Calculated properties

orthorhombic Na₄SeSO₈ (F222) by r2SCAN+D3(BJ)-ATM -> CBM effective mass 0.64 m₀
TlAlF4 (I4/mcm), neutral Tl vacancy, 24-atom cell by DFT (PBEsol) (remark: doubtful) -> total magnetic moment per cell 0.334 μB, maximum atom-resolved spin moment 0.100 μB
dhcp palladium, V_{Pd}× center (site 1 of 2), +1% biaxial strain in the (0001) plane, 36-atom supercell by DFT (PBE) -> avg. 1NN radial relaxation around the defect (+ outward, − inward) -0.042 Å, maximum host-atom displacement Δr_max 0.044 Å
defect chalcopyrite zinc gallium telluride, Pb_{Ga} center (site 1 of 2), 1 out of 10 by DFT (PBE) (remark: doubtful) -> substitution energy E_sub 1.0 eV
Fe6PtGe (P4/mmm) by DFT-LDA -> net magnetization 1.7 Bohr magnetons per atom
rhombohedral silver bismuth sulphide (AgBiS₂) (R3̄m), (112̄0) surface, 8.0 Å thick film by DFT (PBE) -> ionization potential (IP) 4.7 eV
orthorhombic Cd₄MgSSe₄ (Imm2), (100) surface, 8.5 Å thick film by DFT (PBEsol) -> specific surface energy 0.4 J/m2
magnesium monoxide (MgO), (110) surface, 14.9 Å thick film by DFT (PBEsol) -> average nearest-neighbor distance ⟨dNN⟩ 2.064 Å, slab thickness d between the centres of the outermost atoms 13.33 Å, minimum nearest-neighbour distance 2.007 Å
cubic thallium monoiodide (TlI) (Fm3̄m), (001) surface, 3.6 Å thick film by SCAN -> calculated Eg^dir 3.021 eV [expt.: bulk TlI (Cmcm): band gap 2.8 eV]
rock-salt SnTe (Fm-3m), (001) surface, 12.6 Å film by DFT-LDA (remark: doubtful: it includes the strain energy of another functional's geometry) -> specific surface energy 0.3 J/m2
trigonal Bi₂SrO₆ (P3̄1m) by HSEsol -> calculated bandgap 2.6 eV [expt.: optical gap 2.0 eV (diffuse reflectance)]
tetragonal In₂BaSiGe (I4mm) by PET-OMat-S (machine-learned potential) -> formation energy -0.2 eV/atom
cobalt disilicide (CoSi₂), (111)-oriented film, approximately 12 Å thick, with V on the outermost Si sites by revPBE -> E_vac − EF 3.2 eV
orthorhombic lithium superoxide by DFT (PBE) -> near-Fermi-level density of states (DOS, window half-width ≈ 0.2 eV) 0.621 states/eV per atom
GaAl2As3 (P3m1), (11-20) surface, 6.0 Å film by PBE0@PBE -> E_vac − E_CBM 4.4 eV
monoclinic ordered Hg₀.₈Zn₀.₂Te (Cm), Sb_{Te} center (site 5 of 5), 1 out of 15 by DFT (PBE) -> substitution energy E_sub 0.8 eV